At the PET-OMat-S (machine-learned potential) level, hexagonal Zr4AuC2As in P-6m2, hexagonal shows a bulk modulus of 147 GPa.
According to AM05, cubic RbKZnS in F-43m, cubic has a bulk modulus of 19 GPa.